Computed values

r²SCAN run on the Σ55 (756)[11-2] symmetric tilt grain boundary in bcc W finished: shortest W-W distance = 2.42 Å